Simulation summary

| crystal | space group | system | measured | functional | remark | result |
|---|---|---|---|---|---|---|
| SnGe₅Si₂ | #35 | (001)-plane biaxial strain: +3% | - | r2SCAN | - | lowest optical phonon at the zone centre (negative if imaginary) 76.70 cm⁻¹ |
| PdNiIn₂ | #123 | - | - | PET-OMat-S (machine-learned potential) | - | elastic constant C44 50.78 GPa; Poisson's ratio (Hill average) 0.361; longitudinal speed of sound in a polycrystal 3.974 km/s; transverse speed of sound in a polycrystal 1.854 km/s; elastic Debye temperature 242.5 K |
| Nb₂Pd | #140 | (001)-plane biaxial strain: -2.4% | - | MACE-MPA-0 (machine-learned potential) | - | lowest optical phonon at the zone centre (negative if imaginary) 83.47 cm⁻¹ |
| AlP | #136 | (100)-plane biaxial strain: +0.5% | unstrained AlP (zincblende, F-43m): smallest direct gap 3.62 eV (298 K) | rSCAN | - | calculated smallest direct gap 2.126 eV |
| SrLaAu₂P₂ | #164 | -2.4% uniaxial strain parallel to [112̄0] | - | HSE12s | - | density of states within about 0.2 eV of the Fermi level 0.309 states/eV per atom; energy relative to the unstrained cell 5.980 meV/atom; uniaxial stress, positive in tension -3.405 GPa |
| hexagonal Co₃N | - | ε_biax = -2.25% in the (112̄0) plane, all other strains zero | - | HISS | doubtful: the cell isn't fully relaxed | density of states within about 0.2 eV of the Fermi level 0.036 states/eV per atom; spin polarisation near the Fermi level -81.37 %; largest spin moment on one atom 1.986 μB; energy relative to the unstrained cell -61.74 meV/atom; mean in-plane stress, positive in tension 0.887 GPa |
| Pb₅C₄Ge | #119 | (001)-plane biaxial strain: -0.5% | - | HSE06 | - | density of states within about 0.2 eV of the Fermi level 0.115 states/eV per atom; energy relative to the unstrained cell 0.403 meV/atom; mean in-plane stress, positive in tension -0.632 GPa |
| ScAl2B2N5 | Imm2 | - | - | PET-OMat-S (machine-learned potential) | without LO-TO splitting | top optical phonon 912 cm⁻¹ |
| LaCuS₂ | #156 | at 1 GPa | - | r2SCAN | without LO-TO splitting | top optical phonon 328 cm⁻¹ |
| Hf₂CS | #160 | - | - | WC | - | volume 14.6 Å³ per atom |
| Zr3Pd2Zn | P4mm | - | - | r2SCAN+D3(BJ) | - | energy of formation -0.52 eV per atom |
| 4H-SnS₂ | - | shear strain of +2.25% between the [11̄00] and [112̄0] directions | - | r2SCAN+D3(BJ) | - | energy relative to the unstrained cell 1.818 meV/atom; shear stress 1.121 GPa |
| Ca₂ScS₃ | #164 | - | - | PBEsol | - | calculated band gap 0.00 eV |
| LiZrIrGe | #216 | - | - | TM | - | energy of formation -0.79 eV per atom |
| AgAl₃ | #11 | - | - | PET-MAD-S 1.6 (machine-learned potential) | - | volume 16.2 Å³ per atom |
| MgSe | #136 | shear strain of +3.38% between the [001] and [110] directions | - | PBEsol | - | lowest optical phonon at the zone centre (negative if imaginary) 22.62 cm⁻¹; mean lattice thermal conductivity at 300 K 5.926 W/(m K); lattice thermal conductivity across the c axis at 300 K 5.363 W/(m K); lattice thermal conductivity along the c axis at 300 K 7.053 W/(m K); mean lattice thermal conductivity at 300 K with a single isotope of each element 6.100 W/(m K) |
| LiCoNiGe | F-43m | - | - | LDA | - | volume 10.5 Å³ per atom |
| Mg₃ZnO₄ | #65 | (001)-plane biaxial strain: +1% | - | GW (G0W0 from HSE06) | - | calculated band gap 6.30 eV |
| YTl2BiSe2S2 | P2/m | - | - | SevenNet-0 (machine-learned potential) | - | transverse speed of sound in a polycrystal 1.512 km/s; elastic Debye temperature 164.6 K |
| Ga₂In₃N₅ | #160 | - | - | r2SCAN | - | calculated band gap 0.34 eV |
| Ga8PAs7 | R3m | - | - | HSE06 | - | calculated band gap 1.50 eV |
| InAl₄P₅ | #119 | - | - | PBEsol | - | volume 21.4 Å³ per atom |
| BeZnTe2 | R3m | +4.5% biaxial strain in the (0001) plane | - | LDA | - | volume 25.7 Å³ per atom |
| Cu₁₀SnGe | #12 | at 3 GPa | - | r2SCAN | - | density of states within about 0.4 eV of the Fermi level 0.272 states/eV per atom |